Calculated properties

With DD-PBE0, we obtain for a single F-for-O substitution in amorphous-phase Ga₂O₃ (in place of an O atom that had three Ga nearest neighbors at 1.83, 1.93 and 1.95 Å) (remark: a learned potential made the glass; not checked against measurements; one site in one model) a Fermi level, counted upwards from the conduction band minimum, at which the ion takes two electrons and parts into a neutral O vacancy and a distant ion (charge +1) of -0.26 eV.
With r2SCAN molecular dynamics, we obtain for the recoil ejection of B from the surface of freestanding monolayer h-BN (θ = 50° from the outward normal, φ random over open azimuths, highest atom B with 3 B-N surface bonds, E_R = 20.46 eV, 4.06 nm² cell, T = 0 K, one trajectory) a net upward shift of the boron atom 82.53 fs into the trajectory of 3.52 Å.
Calculations on the Sb_6 cluster on the bare CoSi₂(111) surface, Si-Co-Si trilayer termination (lowest total energy among the structures sampled, no cluster-surface reaction) with r2SCAN+rVV10 (remark: this method missed its lab check; a larger cell may hold a lower, longer shape) yield a binding energy per atom relative to isolated adatoms (positive = bound) of -0.59 eV, a reaction energy for cluster(N) → cluster(N−1) + isolated adatom, all adsorbed of -1.52 eV, an E_bind per atom, free-atom reference (positive = stable) of 3.42 eV, an energy to split into supported clusters of 4 and 2 atoms of -1.97 eV and an energy to split into supported clusters of 3 and 3 atoms of -2.48 eV.
Calculations on thermal ALD of ZrSi2 on Si-terminated ZrSi2(021) (axes c < a < b) from ZrCp2Cl2, then Si2Cl6, then H2 (doses: 10 Pa for 2 s then 100 Pa for 10 s then 100 Pa for 10 s, with 5 s purges) with a mean-field microkinetic model on optB88-vdW//rev-vdW-DF2 (worse than guessing on published processes) (remark: this model missed its lab check; the model has no sink for the precursor's carbon, so any that stays limits growth; some by-products' volatility is assumed; no growth of ZrSi2, with solid C favoured; that may be false, as this functional puts deposition too far uphill) yield a net GPC (Si, 200 °C) of -0.0052 atoms/nm², a net GPC (Zr, 200 °C) of 0.00 atoms/nm², a net GPC (Si, 400 °C) of 0.10 atoms/nm² and a net GPC (Zr, 400 °C) of 0.056 atoms/nm².
Calculations on CCHCC adsorbed on Si-terminated HfSi(210) (axes b < c < a) with rev-vdW-DF2 yield a d_min(C–Si), adsorbate C to surface Si of 1.93 Å, a d_min(C–Hf), adsorbate C to surface Hf of 2.17 Å, a d_max(C-C) within the adsorbate of 1.47 Å and a C–H bond distance in the adsorbate of 1.10 Å.
With HSE06 on r2SCAN geometries, we obtain for an O atom (bonded to 2 Ga; 1.65 Å from the defect) at interstitial H (charge +1; as a hydroxyl; nearest metals Zn at 2.3 Å, Ga at 2.4 Å, Zn at 2.5 Å, Ga at 2.7 Å and Ga at 3.2 Å) in a-Ga-Zn-O (cation ratio Ga:Zn = 2:1) (remark: such values missed their lab check; a learned potential made the glass; includes a lasting rearrangement of the glass) a C_Q(¹⁷O) of -4.41 MHz.
With r²SCAN, we obtain for a vacant Si site near the boundary between Si₃N₄ and a Si(001) substrate (on the Si side, 9.3 Å from interface 1, site with 4 Si nearest neighbors, Fermi level at the Si valence band maximum, Si reservoir) (remark: one site in one model; the defect moves or rebonds away from this site; not checked against measurements) an E_f (q = -1) of 4.29 eV.
With HSE06-D3(BJ)//r2SCAN+rVV10, we obtain for the etch step (*Si)2SnF2 → the surface without it + SnF2(g) (SnF2 leaving; once the site has reacted with 1 F2; Sn in place of the reacting Si atom) on (100) silicon with a 2×1 dimer reconstruction and every dimer atom singly F-terminated (supercell cross-section 1.18 nm²) (remark: r2SCAN+rVV10 missed its lab check on desorption) a net energy change of the reaction ending in isolated products of 2.21 eV.
With LAK on r2SCAN geometries, we obtain for Ge (Fd-3m) substitutionally doped with 1.4×10²¹ cm⁻³ Ti (3.12 at.%) (periodic dopants in the neutral charge state, undoped r2SCAN lattice vectors, spin-orbit effects omitted, bottom of the conduction band taken at L) (remark: not checked against measurements) a calculated average in-gap impurity band energy relative to the VBM of 1.00 eV, a calculated lowest energy of the dopant-induced band in the gap, referenced to the top of the valence band of 0.77 eV, a calculated upper edge of the dopant-induced band in the gap with respect to the valence-band maximum of 1.14 eV, a fractional occupation of the impurity band in the band gap of 0.0 %, a projection of the in-gap impurity band onto the Ti atom of 75 % and a percentage of the dopant-induced band in the gap residing on the atoms next to titanium of 4 %.
Calculations on vacancy-assisted titanium migration in W (space group No. 223) (replacing tungsten, with a tungsten-site vacancy as its partner) with r²SCAN yield a net atomic charge of Ti from Bader analysis, lowest-energy state of 1.36 e, a m_Ti, lowest-energy state of 0 Bohr magnetons, a ground-state relaxation volume of -6.0 Å^3 and a shortest Ti-W distance in the lowest-energy state of 2.68 Å.
With r2SCAN+rVV10//rev-vdW-DF2, we obtain for the reaction of adsorbed H₂ with adsorbed F to give adsorbed HF and adsorbed H on Ru(0001) pre-covered with 11.8 F atoms per nm² (cell cross-section 1.02 nm^2) (remark: the same calculation in rev-vdW-DF2 missed its lab check on clean surfaces' barriers; an adsorbed state may be short-lived) an E_a of the reverse step, with the products adsorbed apart as the reference of 1.58 eV.
Calculations on the gas-phase reaction HfCpCl3 + Si(OCH3)(OSiH3)3 → Hf(CH3O)Cl3 + Si(OSiH3)3(cyclo[CHCHCHCHCH]) (second reactant: a molecular model of a methoxy group; surface modeled: silica) with transition-state theory with Eckart tunneling on r2SCAN-D4//ωB97X-D3(BJ) (remark: not checked against measurements; another of the model's groups binds in the highest saddle, which may lie too low) yield a log10 of the high-pressure-limit rate constant (cm³ molecule⁻¹ s⁻¹) at 100 °C of -35.7, a log10 of the high-pressure-limit rate constant (cm³ molecule⁻¹ s⁻¹) at 200 °C of -32.0, a log10 of the high-pressure-limit rate constant (cm³ molecule⁻¹ s⁻¹) at 300 °C of -29.5 and a log10 of the high-pressure-limit rate constant (cm³ molecule⁻¹ s⁻¹) at 400 °C of -27.7.
With HSE06 on r2SCAN geometries, we obtain for a Zn atom (bonded to 4 O; 3.48 Å from the defect) (the higher in coupling of 2 such) at an O vacancy with one H 2.8 Å away (charge -1; as H on metal; the missing O was bonded to 1 Ga and 2 Zn; the metals nearest to the vacant site are Zn at 1.5 Å, Ga at 1.6 Å, Zn at 1.9 Å, Zn at 3.2 Å and Zn at 3.5 Å) in a-Ga-Zn-O (cation ratio Ga:Zn = 1:5) (remark: such values missed their lab check; a learned potential made the glass; metals trap two of the electrons, and in HSE06 such forms are almost never as stable as charge +1) a zinc-67 quadrupolar coupling C_Q of 21.0 MHz.
Calculations on the band of the antisymmetric N-C stretch of CH3 bonded to N (mixed with the rock of CH3 bonded to N; one mode per cell) at the reacting site before the step O-H* + (O)2Hf(C5H5)(NMe2)* → (O)3Hf(C5H5)* + HNMe2 (earlier: HfCp(NMe2)3 binds at O-H and loses NMe2 as HNMe2, then the grafted group loses NMe2 as HNMe2 to another O-H) on a-SiO₂ terminated by OH at an areal density of 4.1 nm⁻² (supercell cross-section 1.5 nm²) with rev-vdW-DF2 (remark: one small patch, and a learned potential made the glass) yield a mean length of the bonds involved in the stretch of 1.459 Å.
With PBEsol, we obtain for layered hexagonal (held flat) AlN with Ca on 8.33% of the cation sites and Hf on 8.33% of the cation sites (clamped to the wurtzite phase's (0001) plane at -1% biaxial strain, one quasi-random Al40Ca4Hf4N48 cell) (remark: not checked against measurements) a film energy relative to the wurtzite-type film of 393.2 meV per formula unit.
Calculations on an additional zirconium atom in the amorphous Ni₅₀Ta₅₀ matrix (inserted into the largest voids, then relaxed, average over sites) with r²SCAN (remark: not checked against measurements; a learned potential made the glass) yield an E_sol vs. bulk Zr of 0.71 eV and an E_sol at the saddle point of the easiest hop, referenced to bulk Zr of 2.42 eV.
Calculations on the first intermediate on the reaction path for W–O cleavage by HF₂⁻(aq) in WO₃ modeled as the WO₂(OH)-OWO₂OH cluster (4 further explicit waters, etchant at 1 mol/L, a path on which the metal first binds the new group; at this point: with the bond whole and a new group other than water on the metal) with B3LYP-D4/C-PCM yield a W–O(leaving group) distance of 1.869 Å, a d(W–F) of the new bond of 1.945 Å and an entering group–reaction centre–leaving group bond angle of 152 °.
Calculations on the reaction Mo(CH3C(CH2)(CH3)N)((CH3)3CN)(N(CH3)2)2* → Mo((CH3)3CN)(N(CH3)2)2* + CH3C(CH2)(CH3)N* on Mo/Si-terminated tetragonal MoSi2(110) with harmonic transition-state theory on RPBE//rev-vdW-DF2 (remark: the barrier may be too low, as DFT didn't follow the whole path) yield a lg(k_fwd/s⁻¹) at 200 °C of 12.1, a lg(k_fwd/s⁻¹) at 300 °C of 12.4, a lg(k_fwd/s⁻¹) at 400 °C of 12.5 and a lg(k_rev/s⁻¹) at 300 °C, site-normalised, unit coverages of -3.2.
With rev-vdW-DF2, we obtain for an ordered monolayer of the silanetriol C10H7F17O3Si (O-H* + R-Si(OH)3 → O-Si(OH)2R* + H2O, R = 1H,1H,2H,2H-perfluorodecyl) on hydroxylated wurtzite ZnO(0001), with 5.6 bridging OH per nm² (areal density 3.7 nm⁻², 2-molecule supercell) (remark: this kind of calculation missed its lab check; the polar slab has an unscreened field; such tilts were far too large; the silanes aren't cross-linked; protons moved, so the layer isn't quite the equation's product; includes a rearrangement of the surface) an average tail tilt angle from the surface normal of 19 °.
With r²SCAN, we obtain for a platinum substitutional on carbon (PtC) in molybdenum carbide MoC (space group No. 187) a Pt Bader charge of -0.75 e, a Pt site moment, m(Pt) of 0 Bohr magnetons, a relaxation volume of 16.2 Å^3, a d_min(Pt-Mo) of 2.34 Å and a d_min(Pt-C) of 2.44 Å.
Calculations on the aqueous oxidation of the Si-H bond of Si-H at a corner of a ten-atom cage cut from silicon and capped with H, as on a (111) face (a cluster model of silicon) by H2O2 with NH3 (3 further explicit waters, etchant at 1 mol/L, its parts already together, multistep oxidation) with ωB97M-V/SMD//B3LYP-D4 (remark: this method missed its lab check; probably too high, as this functional overestimates saddles with a long O-O bond) yield a Gibbs free energy change from the separate reactants to transition state 2 (O–H bond formation, Si–H and O–O bond rupture, H transfer) at 25 °C of 117.9 kJ/mol.
With r2SCAN+rVV10, we obtain for a free-standing (101) film of 6 cation layers cut from tetragonal (P42/nmc) HfO2 (indexed on a 3.6 × 3.6 × 5.2 Å cell, with 2 H2O taken up on each face, doped with 2 Al for Hf and 1 O vacancy per 45 Å² cell, dopants in the middle layers) (remark: not checked against measurements; sensitive to the arrangement of H) a mean bond-vector displacement upon doping in cation plane 1, counted from the undoped film's higher-vacuum-level face of 0.14 Å, a mean bond-vector displacement upon doping in cation plane 2, counted from the undoped film's higher-vacuum-level face of 0.36 Å, a mean bond-vector displacement upon doping in cation plane 3, counted from the undoped film's higher-vacuum-level face of 0.56 Å, a mean bond-vector displacement upon doping in cation plane 4, counted from the undoped film's higher-vacuum-level face of 0.30 Å, a mean bond-vector displacement upon doping in cation plane 5, counted from the undoped film's higher-vacuum-level face of 0.14 Å and a mean bond-vector displacement upon doping in cation plane 6, counted from the undoped film's higher-vacuum-level face of 0.05 Å.
Calculations on O-deficient, N-doped tetragonal Hf₀.₅Zr₀.₅O₂ (P42/nmc) with 3.12% N on anion sites and 1.56% compensating vacancies on O sites (coherent with the (111) plane of the polar phase at 0% biaxial strain, in its own most stable orientation, one SQS supercell (Hf₁₆Zr₁₆O₆₁N₂)) with HSE06 on r2SCAN+rVV10 geometries (remark: the same calculation in r2SCAN+rVV10 missed its lab check) yield a ΔE vs. polar Pca21 film of 32.3 meV per formula unit.
With ωB97M-V/SMD//B3LYP-D4 with 12 explicit outer waters and a learned potential's vibrations, we obtain for the aqueous conversion of [Sc(HSO4)(H2O)6]²⁺ (capped trigonal prismatic, singlet, ligand bound by 1 sulfuryl O, protonated at sulfuryl O) to [Sc(HSO4)(H2O)7]²⁺ (dodecahedral, singlet, ligand bound by 1 sulfuryl O, protonated at sulfuryl O) (balanced by liquid water; ligand, in any protonation state: sulfate) (remark: not checked against measurements; unsure by about 10 kJ/mol) a Gibbs energy change under standard-state conditions at 25 °C of 8.0 kJ/mol.